NaRbSiO3 (P21) was studied in r2SCAN, where its density equals 3.38 g/cm³, its energy above competing phases equals 36 meV/atom and its cohesive energy equals 5.00 eV/atom.

RhP (rhodium monophosphide) (Pnma) was studied in r2SCAN, where its density equals 7.98 g/cm³, its cohesive energy equals 5.10 eV/atom and its states at Fermi level equals 0.408 per eV per atom.

BeKAs (P63/mmc) was studied in r2SCAN, where its density equals 3.01 g/cm³ and its cohesive energy equals 3.04 eV/atom.

Li7Pb5 (P4/mmm) was studied in r2SCAN, where its density equals 7.10 g/cm³, its energy above competing phases equals 17 meV/atom, its cohesive energy equals 2.42 eV/atom and its states at Fermi level equals 0.35 per eV per atom.

CuWTi5Ge (Pmm2) was studied in PBEsol, where its density equals 7.71 g/cm³ and its states at Fermi level equals 1.07 per eV per atom.

Within r2SCAN, Ni4CuO5 (C2/m) is found to have a density of 6.90 g/cm³, an energy above competing phases of 44 meV/atom and a cohesive energy of 4.71 eV/atom.

Within r2SCAN, NaBiW2O8 (I-4) is found to have a density of 7.61 g/cm³, an energy above competing phases of -11 meV/atom and a cohesive energy of 5.66 eV/atom.

Within r2SCAN, Al4CO4 (aluminum tetraoxycarbide) (Cm) is found to have a density of 2.73 g/cm³, an energy above competing phases of 38 meV/atom and a cohesive energy of 6.18 eV/atom.

Within r2SCAN, CaPdH2 (P4/mmm) is found to have a density of 5.14 g/cm³, an energy above competing phases of 9 meV/atom and a states at Fermi level of 0.25 per eV per atom.

Sn2Hg3K2F12 (C2/m) was studied in r2SCAN, where its density equals 5.94 g/cm³, its energy above competing phases equals -1 meV/atom and its cohesive energy equals 3.49 eV/atom.

Within r2SCAN, SnIn3CsAs2 (Imm2) (nonmagnetic calculation) is found to have a density of 5.22 g/cm³ and a states at Fermi level of 0.147 per eV per atom.

Experimentally, Na2O (Fm-3m) has a cohesive energy of 210.3 kcal/mol, or 3.04 eV per atom (experimental atomization energy per formula unit). Experimentally, Na2O (fluorite, Fm-3m) has a density of 2.39 g/cm³ (X-ray). Within r2SCAN, Na2O (sodium oxide) (P63mc) is found to have a density of 2.48 g/cm³ and a cohesive energy of 2.97 eV/atom.

WNbB2 (Amm2) was studied in r2SCAN, where its density equals 11.44 g/cm³, its energy above competing phases equals -16 meV/atom, its cohesive energy equals 7.33 eV/atom and its states at Fermi level equals 0.36 per eV per atom.

AuTlPo (Pmma) was studied in r²SCAN+rVV10, where its density equals 10.92 g/cm³, its energy above competing phases equals 40 meV/atom, its cohesive energy equals 2.97 eV/atom and its states at Fermi level equals 0.11 per eV per atom.

Li5CsSb2 (R-3m) was studied in r2SCAN, where its density equals 3.50 g/cm³ and its cohesive energy equals 2.38 eV/atom.

In experiments on Ba2SnO4 (I4/mmm), the density is 6.4 g/cm³ (nanostructure, experimental, nanocrystalline powder, hydrostatic in toluene). Within r²SCAN+rVV10, Ruddlesden-Popper barium orthostannate (I4/mmm) is found to have a density of 6.68 g/cm³, an energy above competing phases of -28 meV/atom and a cohesive energy of 5.46 eV/atom.

KICl2 (potassium dichloroiodate) (R-3m) was studied in r2SCAN, where its density equals 2.36 g/cm³, its energy above competing phases equals 27 meV/atom and its cohesive energy equals 2.41 eV/atom.

Within r2SCAN, NaWO2N (P4mm) is found to have a density of 6.69 g/cm³ and a cohesive energy of 5.60 eV/atom.

BaCa3Hg4 (P4/mmm) was studied in r2SCAN, where its density equals 7.68 g/cm³, its energy above competing phases equals 15 meV/atom, its cohesive energy equals 1.85 eV/atom and its states at Fermi level equals 0.58 per eV per atom.

Within vdW-DF3-opt2, KTlO (C2/m) is found to have a density of 6.21 g/cm³ and an energy above competing phases of -80 meV/atom.

In the lab, CuS (covellite, P63/mmc) shows a density of 4.8 g/cm³. Within PBEsol, CuS (copper(II) sulfide) (F-43m) is found to have a density of 4.72 g/cm³ and a states at Fermi level of 0.80 per eV per atom.

Al5Hf (Cmmm) was studied in r2SCAN, where its density equals 5.20 g/cm³, its energy above competing phases equals 76 meV/atom, its cohesive energy equals 4.27 eV/atom and its states at Fermi level equals 0.55 per eV per atom.

Within r2SCAN, Zr2HS3Cl3 (Cm) is found to have a density of 2.82 g/cm³, an energy above competing phases of 43 meV/atom and a cohesive energy of 4.55 eV/atom.

As measured, AgSbTe2 (Fm-3m) has a density of 7.12 g/cm³ (composition may be Ag19Sb29Te52). L11 silver antimony telluride was studied in r²SCAN+rVV10, where its density equals 7.22 g/cm³, its cohesive energy equals 2.82 eV/atom and its states at Fermi level equals 0.246 per eV per atom.

LiCu2 (P-62m) was studied in r2SCAN, where its density equals 6.27 g/cm³, its cohesive energy equals 3.12 eV/atom and its states at Fermi level equals 0.286 per eV per atom.

Within r²SCAN+rVV10, HfMgTl2S4 (C2/c) is found to have a density of 6.74 g/cm³, an energy above competing phases of 13 meV/atom and a cohesive energy of 4.48 eV/atom.

Ti2CN (P63/mmc) was studied in r2SCAN, where its density equals 5.06 g/cm³, its energy above competing phases equals 129 meV/atom, its cohesive energy equals 6.82 eV/atom and its states at Fermi level equals 0.33 per eV per atom.

Within r2SCAN, ZnCaSb (P63/mmc) is found to have a density of 5.09 g/cm³, an energy above competing phases of 19 meV/atom, a cohesive energy of 2.82 eV/atom and a states at Fermi level of 0.03 per eV per atom.

Within r2SCAN, MoCd2MgO6 (R3) is found to have a density of 5.99 g/cm³ and a cohesive energy of 4.58 eV/atom.

Within rev-vdW-DF2, TaO3CN (P21) is found to have a density of 4.72 g/cm³ and an energy above competing phases of 157 meV/atom.

Within r2SCAN, Al3Rh4Mg (I4/mmm) is found to have a density of 7.94 g/cm³, an energy above competing phases of -4 meV/atom and a states at Fermi level of 0.17 per eV per atom.

Within r2SCAN, TaSmSr2O6 (P21/c) is found to have a density of 6.89 g/cm³ and an energy above competing phases of -21 meV/atom.